First-principles data

Sc5IrAu2 (Pbam) was studied in DFT (r2SCAN), where its average Sc Bader charge equals 1.52 e, its average Ir Bader charge equals -2.99 e and its average Au Bader charge equals -2.30 e.

PbFe(BO3)2 (No. 148) was studied in r2SCAN+U, where its average Pb Bader charge equals 1.78 e, its average Fe Bader charge equals 2.02 e, its average B Bader charge equals 2.41 e and its average O Bader charge equals -1.44 e.

MgPt4ZnGa2 (No. 166) was studied in DFT (r2SCAN), where its average Mg Bader charge equals 1.65 e, its average Pt Bader charge equals -0.99 e, its average Zn Bader charge equals 0.70 e and its average Ga Bader charge equals 0.80 e.

Within r2SCAN+rVV10, C16H16O4S (No. 2) is found to have an average C Bader charge of 0.07 e, an average H Bader charge of 0.10 e, an average O Bader charge of -1.31 e and an average S Bader charge of 2.59 e.

Within r2SCAN+rVV10, RbTl2AsBr6 (No. 148) is found to have an average Rb Bader charge of 0.84 e, an average Tl Bader charge of 0.70 e, an average As Bader charge of 1.09 e and an average Br Bader charge of -0.56 e.

Within r2SCAN+U, Ca2FeRhO6 (P21/c) is found to have an average Ca Bader charge of 1.61 e, an average Fe Bader charge of 1.92 e, an average Rh Bader charge of 1.79 e and an average O Bader charge of -1.15 e.

GaV4S8 (No. 216) was studied in DFT (r2SCAN), where its average Ga Bader charge equals 1.30 e, its average V Bader charge equals 1.50 e and its average S Bader charge equals -0.91 e.

Within DFT (r2SCAN), V5Mo (No. 164) is found to have an average V Bader charge of 0.23 e and an average Mo Bader charge of -1.13 e.

Within DFT (r2SCAN), Nb6VMo (No. 139) is found to have an average Nb Bader charge of 0.09 e, an average V Bader charge of 0.31 e and an average Mo Bader charge of -0.85 e.

ScCo2Al10 (No. 63) was studied in DFT (r2SCAN), where its average Sc Bader charge equals 1.47 e, its average Co Bader charge equals -4.06 e and its average Al Bader charge equals 0.67 e.

Within DFT (r2SCAN), BaP3 (No. 12) is found to have an average Ba Bader charge of 1.39 e and an average P Bader charge of -0.46 e.

Within DFT (r2SCAN), ScHf2Co (Pnma) is found to have an average Sc Bader charge of 1.37 e, an average Hf Bader charge of 0.44 e and an average Co Bader charge of -2.25 e.

C18H48GeSi4 (R3) was studied in r2SCAN+rVV10, where its average Ge Bader charge equals -0.67 e, its average Si Bader charge equals 2.32 e, its average C Bader charge equals -0.50 e and its average H Bader charge equals 0.01 e.

Cs2AuHgCl (No. 129) was studied in r2SCAN+rVV10, where its average Cs Bader charge equals 0.79 e, its average Au Bader charge equals -0.72 e, its average Hg Bader charge equals -0.01 e and its average Cl Bader charge equals -0.85 e.

MgMo3S4 (No. 2) was studied in DFT (r2SCAN), where its average Mg Bader charge equals 1.70 e, its average Mo Bader charge equals 0.95 e and its average S Bader charge equals -1.14 e.

Within DFT (r2SCAN), Ti2V2Ga3 (No. 65) is found to have an average Ti Bader charge of 0.90 e, an average V Bader charge of 0.34 e and an average Ga Bader charge of -0.83 e.